{"compound": "hydroxylated (101) face of α-cristobalite SiO2 with 4.9 OH nm⁻² present as single silanols", "system": "band of the Zn-O stretch of O bonded to Hf and Zn (one mode per cell) at the reacting site after the step Zn-O-H* + Hf(NMe2)4 → Zn-O-Hf(NMe2)3* + HNMe2 (earlier: ZnMe2 binds at O-H and loses Me as CH4, then H2O replaces the grafted group's Me with OH, releasing CH4), cell covering 1.6 square nanometres", "method": "DFT (PBEsol)", "remark": "the product may have lower forms", "⟨d⟩ of the stretching bonds [angstrom]": 1.971}